compound, symmetry, case, method, remark, result
H-covered AlN(0001), -, "neutral Y atom on Al's site, H on three top atoms in four, 1.00 nm² cell", r²SCAN+rVV10, "includes a rearrangement of the surface; its k-points omit Γ, so the gap may be too wide", "highest occupied level of the slab (with Y in the third atomic layer, relative to vacuum) -7.91 eV; lowest unoccupied level of the slab (with Y in the third atomic layer, relative to vacuum) -4.09 eV; highest occupied level of the slab (with Y in the fifth atomic layer, relative to vacuum) -8.08 eV; lowest unoccupied level of the slab (with Y in the fifth atomic layer, relative to vacuum) -4.27 eV"
N-for-Si substitution near the HfO2/Si(001) interface, -, "at a depth of 2.1 Å in Si, measured from interface 1 between its upper (001) face and HfO2", TASK, one site in one model; shallow levels aren't counted; includes a wider rearrangement of the stack; its depth differs with its charge, stable charge state at the Si VBM 1 e; stable charge q with the Fermi energy at the bottom of the Si conduction band -1 e
zinc blende BeO with Mg on 8.33% of the cation sites, -, "stress-free, one quasi-random Be44Mg4O48 cell", HSE06 on r²SCAN+rVV10 geometries, not checked against measurements, "valence band top measured from that of the wurtzite phase, using anion alignment -0.05 eV; conduction band edge position relative to the wurtzite conduction band edge, aligned at the anions -0.35 eV"
amorphous indium gallium zinc oxide with an atomic ratio of In:Ga:Zn = 2:1:3, -, "Zn atom (bonded to 4 O; 3.75 Å from the defect) at an O vacancy (charge +2; the missing O was bonded to 2 In and 2 Zn; nearest metals In at 2.4 Å, In at 2.4 Å, Zn at 2.6 Å, Zn at 3.4 Å and Zn at 3.5 Å)", HSE06 on r²SCAN geometries, such values missed their lab check; a learned potential made the glass, C_Q (e²qQ/h) of ⁶⁷Zn 21.8 MHz
MoN, Pnma, "C trapped at a vacancy of N, C next to 6 Mo, including the vacancy's formation, C taken from CH4 with release of H2, removed N referred to the pure element", RPBE on rescaled r²SCAN geometries, "not checked against measurements; the defect's cell may have distorted, which slightly raises its energy", heat of solution without zero-point correction 1.91 eV; zero-point-corrected dissolution energy (zero-point term from r²SCAN) 1.37 eV
bare Ni(111) substrate, -, "ordered monolayer of the alcohol C10H5F17O (R-OH → RO* + ½ H2, R = 1H,1H,2H,2H-perfluorodecyl), 2.4 molecules per square nanometre, with 1 in the computational cell", r²SCAN+rVV10 on rev-vdW-DF2 geometries, not checked against measurements; uncertain by about 0.2 μB, spin moment of the ferromagnetic slab after coating minus that before -0.1 μB per molecule
hexagonal NbN, P-6m2, interstitial cadmium atom, DFT-r2SCAN, "not checked against measurements; a structure wasn't relaxed in its final electronic state; a lower, disordered structure isn't counted; it pushes an atom of Nb off its site", "dissolution energy of Cd, referenced to bulk Cd 13.96 eV"
tetragonal NbAl3, I4/mmm, "D0₂₂ structure, uniaxial strain normal to (100), lateral dimensions fixed", DFT-r2SCAN, -, E_strain at tensile strain ε = 1.2% 1.9 meV per atom; E_strain at tensile strain ε = 3% 11.3 meV per atom; E_strain at tensile strain ε = 6% 43.2 meV per atom; E_strain at tensile strain ε = 9% 92.6 meV per atom; E_strain at tensile strain ε = 12% 156.7 meV per atom; E_strain at tensile strain ε = 15% 232.6 meV per atom